According to HSE, a fluorine–calcium divacancy (V$_{F}$–V$_{Ca}$) in fluorite calcium difluoride has a transition level above valence band (0/-1) of 1.48 eV, a transition level below conduction band (0/-1) of 7.97 eV, a transition level above valence band (-1/-2) of 8.96 eV and a transition level below conduction band (-1/-2) of 0.49 eV.

According to HSE, magnesium-site nickel (Ni$_{Mg}$) in Mg$_2$ZnSeS$_2$ [Cmc2$_1$] has a transition level above valence band (+1/0) of 0.13 eV, a transition level below conduction band (+1/0) of 3.68 eV, a transition level above valence band (0/-1) of 2.67 eV and a transition level below conduction band (0/-1) of 1.14 eV.

According to r2SCAN+rVV10 with HSE06 band edges, a vacancy on the magnesium sublattice (V$_{Mg}$) in ordered Mg$_{0.25}$Cd$_{0.75}$S [P-43m] (remark: further charges may be stable) has a transition level above valence band (+4/+2) of 0.06 eV, a transition level below conduction band (+4/+2) of 2.63 eV, a transition level above valence band (-1/-2) of 1.49 eV and a transition level below conduction band (-1/-2) of 1.20 eV.

At the HSE level, P on Si's site in Cu2MgSiS4 [I-42m] (remark: further charges may be stable) shows a transition level above valence band (+1/-1) of 1.83 eV, a transition level below conduction band (+1/-1) of 1.15 eV, a transition level above valence band (-1/-3) of 2.56 eV and a transition level below conduction band (-1/-3) of 0.41 eV.